Simulation summary

| Formula | Space group | System | Method | Remark | Electron effective mass [m0] | measured |
|---|---|---|---|---|---|---|
| calcite-type iron borate | - | +2% uniaxial deformation along [0001] | r2SCAN | doubtful | 3.66 | - |
| rhombohedral bismuth telluride | R-3m | +2.4% strain along [0001], no Poisson relaxation | r2SCAN+D3(BJ) | - | 0.13 | unstrained Bi2Te3 (tetradymite, R-3m): electron mass = 0.58 m_e (density-of-states) |
| ilmenite zinc metastannate | - | -3% strain along [0001], no Poisson relaxation | mBJ | - | 0.31 | - |
| Pb2BiNbO6 | C2/m | - | r2SCAN | - | 0.47 | - |
| Mg5Se4Te | I4/m | - | LDA | doubtful | 0.26 | - |
| NbSeSH | R3m | -4.5% uniaxial deformation along [11-20] | r2SCAN | doubtful | 0.66 | - |
| C6H4ClNO2 | P-1 | at 3 GPa | LDA | - | 1.21 | - |
| Cs2Tl3I2Br3 | C2/m | - | LAK | - | 0.97 | - |
| C8H18As2O4 | C2/m | - | HISS | - | 1.90 | - |
| MgCdZnSe3 | P63mc | - | SCAN+rVV10 | - | 0.13 | - |
| C6H8O4 | P1 | - | HSE06+D3 | doubtful | 2.45 | - |
| C10H8N2S2 | P21/c | at 3 GPa | rVV10 | - | 1.15 | - |
| Na2ScSbTe4 | P2/m | - | rMS-RPBEl | - | 0.19 | - |
| LaPtSbO6 | P-31m | - | PBEsol | - | 0.65 | - |
| Li4Bi2Al2Se3S5 | P1 | - | TASK | - | 0.54 | - |
| Pt3Nb2S8 | P-3m1 | - | r2SCAN+D3(BJ) | - | 0.99 | - |
| carbon dioxide (CO2) | Pbcn | - | r2SCAN+D3(BJ) | - | 0.71 | - |
| NaMgAsI6 | P312 | - | PBEsol | doubtful | 0.68 | - |
| Te2SeSO8 | Cm | +0.5% uniaxial deformation along [010] | GLLB-SC | - | 0.62 | - |
| CB4Cl6O | R3m | under +1.5% shear between [11-20] and [0001] | r2SCAN+D3(BJ) | doubtful: two programs disagree under rVV10 | 2.29 | - |
| ScAl3N4 | R3m | under biaxial strain of -2.25% in the (11-20) plane | r2SCAN | - | 1.02 | - |
| Mg4ZnS5 | R3m | - | r2SCAN | - | 0.27 | - |
| Al4SiO8 | C2/m | - | r2SCAN | - | 0.41 | - |
| C32H34N2O2S2 | P-1 | at 4.5 GPa | mTASK | doubtful | 1.80 | - |